Computed values

At the HSE level, the S–N complex (S(O)–N(O)) in ZnO (charge 0, spin 1/2, about Cs symmetry, nucleus: Zn with 2 O at 1.95 Å, 1 N at 1.98 Å and 1 S at 2.26 Å, 1.98 Å from the atom with the most spin) (remark: the isotropic part lacks core polarization) shows an a_iso(⁶⁷Zn) of -18.2 MHz and a b(⁶⁷Zn) (hyperfine convention A∥ = a + 2b) of 6.38 MHz.